First-principles data

bare TiN(100) slab, reaction [C3H4F3S]* + MoCl5 → Cl* + [C3H4F3S]MoCl4 at a full inhibitor layer of CF3C2H4SH (bound by CF3C2H4SH → C3H4SF3* + ½ H2; 5.6 per nm²), less one molecule per cell,, 1.78 nm² cell by rev-vdW-DF2//r2SCAN+rVV10 (remark: not checked against measurements; other bonds change too) → reaction energy (from the separated reactants to the separated products) -0.20 eV
bare Pt(111), reaction MoO2Cl2 → MoO2Cl* + Cl* at a full inhibitor layer of acetic acid (bound by AcOH → C2H3O2* + ½ H2; 7.2 per nm²), 1.67 nm² cell by optB88-vdW//r2SCAN+rVV10 (remark: not checked against measurements; an inhibitor lifts off the surface, over an unknown barrier; from a constrained structure, not a true saddle; includes a rearrangement of the surface; the inhibitors move aside, over an unknown barrier; the top may be a constrained point on the way into the layer) → transition-state energy (relative to the separated reactants) 0.70 eV, shift of the transition-state energy by the inhibitor (inhibited less uninhibited surface, each at its best site) 1.80 eV
β-Si3N4(0001) with 6.0 OH and 6.0 NH per nm², carrying the product of O-H* + MoCp2H2 → O-MoH(C5H5)2* + H2, reaction MoH(C5H5)2* + H2 → MoH2(C5H5)2* + H* (with that H on an atom that held the fragment, and then MoC10H12 leaves to the gas), 1.50 nm² cell by r2SCAN+rVV10 (remark: not checked against measurements; the slab has a lower form) → activation barrier (from the adsorbed state) 1.41 eV, transition-state energy (relative to the separated reactants) 1.34 eV, reaction energy (from the separated reactants to the adsorbed products) -0.35 eV, reaction energy (from the separated reactants to the separated products) 0.57 eV, desorption energy of the gaseous product 0.92 eV
a-Al2O3 with 7.2 F/nm², reaction [C5H15NSi]* + HfCl4 → [C5H15NSi]·HfCl4 at a full inhibitor layer of (dimethylamino)trimethylsilane (bound by SiMe3(NMe2) → SiMe3(NMe2)*; 0.9 per nm²), 1.11 nm² cell, gas at 10 Pa by transition-state theory on optB88-vdW//r2SCAN+rVV10 (remark: not checked against measurements; one patch of a glass that a learned potential made; the slab has a lower form; with estimated vibrations) → log10 of the rate constant of the reaction from the adsorbed state in s⁻¹ (250 °C) -11.5
hydroxylated w-ZnO(0001) with 5.6 bridging OH nm⁻², tetrakis(dimethylamido)hafnium adsorbed on a full inhibitor layer of butanethiol (bound by BuSH + OH* → C4H9S* + H2O; 5.5 per nm²), 1.44 nm² cell by transition-state theory on optB88-vdW//r2SCAN+rVV10 (remark: not checked against measurements; the polar slab has an unscreened field; with estimated vibrations) → log10 of the rate constant of molecular desorption in s⁻¹ (150 °C) 11.4, log10 of the rate constant of molecular desorption in s⁻¹ (250 °C) 12.9
bare W(110), H2O adsorbed on a full inhibitor layer of butanoic acid (bound by nPrCOOH → C4H7O* + O* + ½ H2; 4.0 per nm²), 1.48 nm² cell by transition-state theory on optB88-vdW//r2SCAN+rVV10 (remark: r2SCAN+rVV10 missed its lab check on layers' densities and losses) → Arrhenius activation energy of molecular desorption (250 °C) 0.34 eV, log10 of the rate constant of molecular desorption in s⁻¹ (150 °C) 12.1, log10 of the rate constant of molecular desorption in s⁻¹ (250 °C) 12.9
amorphous SiO2 with 4.1 OH per 100 Å² of surface, reaction O-[C3H9Si]* + Ni(dmap)2 → O-Ni(dmap)* + [C3H9Si]dmap (Ni(dmap)2 = bis(1-dimethylamino-2-propoxo)nickel) at a full inhibitor layer of (dimethylamino)trimethylsilane (bound by SiMe3(NMe2) + H* → SiC3H9* + C2H7N; 2.8 per nm²), 1.45 nm² cell, gas at 10 Pa by transition-state theory on r2SCAN+rVV10 (remark: not checked against measurements; a higher saddle may lie on the way; crowded by its periodic images; one patch of a glass that a learned potential made; the slab has a lower form; with estimated vibrations) → Arrhenius activation energy of the reaction from the adsorbed state (250 °C) 2.62 eV, log10 of the prefactor of the reaction from the adsorbed state in s⁻¹ (250 °C) 9.8, log10 of the rate constant of the reaction from the adsorbed state in s⁻¹ (250 °C) -15.5
amorphous MoO3 with an OH density of 4.1 nm⁻², as a model of native Mo oxide, reaction O-H* + HfCl4 → O-HfCl3* + HCl at a full inhibitor layer of bis(dimethylamino)dimethylsilane (bound by SiMe2(NMe2)2 + H* → SiC4H12N* + C2H7N; 2.0 per nm²), less one molecule per cell,, 1.46 nm² cell by HSE06-D3(BJ)//r2SCAN+rVV10 (remark: not checked against measurements; one patch of a glass that a learned potential made) → reaction energy (from the separated reactants to the adsorbed products) -0.70 eV, reaction energy (from the separated reactants to the separated products) -0.36 eV
amorphous HfO2 with 6.7 OH per 100 Å² of surface, MoO2Cl2 adsorbed on a full inhibitor layer of bis(dimethylamino)dimethylsilane (bound by SiMe2(NMe2)2 + H* → SiC4H12N* + C2H7N; 1.7 per nm²), less one molecule per cell,, 1.19 nm² cell by r2SCAN+rVV10 (remark: one patch of a glass that a learned potential made) → shortest distance from the molecule's Mo to the surface's O 2.06 Å, shortest distance from the molecule's O to the surface's Hf 2.21 Å, height of the precursor's Mo above the undisturbed layer's top heavy atom -3.0 Å, net Bader charge of the adsorbed molecule -0.25 e
pristine Ru(0001), reaction [C2H5S]* + Hf(NMe2)4 → NMe2* + [C2H5S]Hf(NMe2)3 (Hf(NMe2)4 = tetrakis(dimethylamido)hafnium) at a full inhibitor layer of diethyl disulfide (bound by Et2S2 → 2 C2H5S*; 2.5 per nm²), less one molecule per cell,, 1.57 nm² cell, gas at 10 Pa by transition-state theory on r2SCAN+rVV10 (remark: not checked against measurements; an unconfirmed saddle; the separated products may be too high; with estimated vibrations) → log10 of the net rate per site in s⁻¹, ignoring competing reactions (150 °C) -13.0, log10 of the net rate per site in s⁻¹, ignoring competing reactions (250 °C) -10.1, log10 of the net rate per site in s⁻¹, ignoring competing reactions (350 °C) -8.0
pristine C54-TiSi2(001), reaction C6H6N* + H2 → aniline + H* at a full inhibitor layer of aniline (bound by aniline → C6H6N* + H*; 4.5 per nm²), 1.57 nm² cell, gas at 10 Pa by transition-state theory on r2SCAN+rVV10 (remark: this method missed its lab check on layers' densities and losses; the slab has a lower form) → Arrhenius activation energy of the reaction from the adsorbed state (250 °C) 0.99 eV, log10 of the prefactor of the reaction from the adsorbed state in s⁻¹ (250 °C) 12.4, log10 of the rate constant of the reaction from the adsorbed state in s⁻¹ (250 °C) 2.9, log10 of the reaction probability per collision (250 °C) -12.0
pristine Cu(111), reaction [C4H9S]* + SiH2(NEt2)2 → NEt2* + [C4H9S]SiH2(NEt2) (SiH2(NEt2)2 = bis(diethylamino)silane) at a full inhibitor layer of butanethiol (bound by BuSH → C4H9S* + ½ H2; 6.1 per nm²), less one molecule per cell,, 1.48 nm² cell by optB88-vdW//r2SCAN+rVV10 (remark: not checked against measurements; from a constrained structure, not a true saddle) → transition-state energy (relative to the separated reactants) 3.07 eV, activation barrier (from the adsorbed state) 4.02 eV
Si0.5Ge0.5(100)-(2×1):Cl with one Cl bonded to each dimer atom versus amorphous SiO2 with 4.1 OH per square nanometre, initial uptake of SiCl4 with no inhibitor, precursor at 10 Pa by transition-state theory on HSE06-D3(BJ)//r2SCAN+rVV10 (no better than guessing on published processes) (remark: r2SCAN+rVV10 missed its lab check on sticking probabilities; first steps on ideal surfaces, not a film's selectivity; one patch of a glass that a learned potential made; the limits are for a further step that takes 1 s or no time; the reference surface relaxed to a lower form; the slab has a lower form; this approach missed its lab check on selectivity) → lower limit of log10 of the uptake rate on Cl-terminated SiGe over that on SiO2 (400 °C) -17.8, lower limit of log10 of the uptake rate on Cl-terminated SiGe over that on SiO2 (500 °C) -17.1, lower limit of log10 of the uptake rate on Cl-terminated SiGe over that on SiO2 (600 °C) -16.6, upper limit of log10 of the uptake rate on Cl-terminated SiGe over that on SiO2 (400 °C) -16.1, upper limit of log10 of the uptake rate on Cl-terminated SiGe over that on SiO2 (500 °C) -13.8, upper limit of log10 of the uptake rate on Cl-terminated SiGe over that on SiO2 (600 °C) -12.1
clean c-TaN(100), distorted, reaction [C2H3O2]* + Ta(NMe2)5 → NMe2* + [C2H3O2]Ta(NMe2)4* (Ta(NMe2)5 = pentakis(dimethylamido)tantalum) at a full inhibitor layer of acetic acid (bound by AcOH → C2H3O2* + ½ H2; 5.2 per nm²), less one molecule per cell,, 1.54 nm² cell by optB88-vdW//r2SCAN+rVV10 (remark: not checked against measurements; from a constrained structure, not a true saddle; its electronic state is in doubt; the ideal slab's distortion is peculiar to this cell) → transition-state energy (relative to the separated reactants) 1.81 eV, activation barrier (from the adsorbed state) 3.17 eV
Si(100)-(2×1), with one H on each dimer atom, carrying the product of Ru(chd)(CO)3 → Ru(chd)(CO)2* + CO, H2 adsorbed, 1.18 nm² cell by optB88-vdW//r2SCAN+rVV10 (remark: not checked against measurements) → molecular adsorption energy (negative if bound) -0.08 eV
wurtzite CoO(0001) with 5.7 bridging OH per nm² (a model of native cobalt oxide), reaction C3H9OSi* + H2O → C3H10OSi + OH* at a full inhibitor layer of (dimethylamino)trimethylsilane (bound by SiMe3(NMe2) + H* → SiC3H9* + C2H7N; 2.8 per nm²), 1.40 nm² cell, gas at 10 Pa by transition-state theory on HSE06-D3(BJ)//r2SCAN+rVV10 (remark: r2SCAN+rVV10 missed its lab check on layers' densities and losses; a higher saddle may lie on the way; includes a rearrangement of the surface; the saddle may be that of another motion; the top comes before the co-reactant splits) → log10 of the net rate per site in s⁻¹, ignoring competing reactions (150 °C) -4.7, log10 of the net rate per site in s⁻¹, ignoring competing reactions (250 °C) -3.3, log10 of the net rate per site in s⁻¹, ignoring competing reactions (350 °C) -2.7, log10 of the net rate per site in s⁻¹, ignoring competing reactions (450 °C) -2.3